First-principles data

HSE06 hybrid DFT predicts that Ag on Al's site in wurtzite AlN (P63mc) (charge 0, spin 1, about C1 symmetry, nucleus: N with 3 Al at 1.83 to 1.87 Å and 1 Ag at 2.12 Å, 3.49 Å from the atom with the most spin) has a net p spin on the atom (in its PAW sphere) of 0.182 electrons.
HSE06 hybrid DFT predicts that a substitutional Hg impurity at the Si site in beta-trisilicon tetranitride (charge -1, spin 1/2, about Cs symmetry, nucleus: N with 2 Si at 1.66 Å and 1 Hg at 2.07 Å, 3.19 Å from the atom with the most spin) has a net p spin on the atom (in its PAW sphere) of 0.069 electrons.